DFT results

With r2SCAN, we obtain for lead magnesium niobate (Pb$_3$MgNb$_2$O$_9$) (C2/m) a net spin moment of 0.0 μB/atom.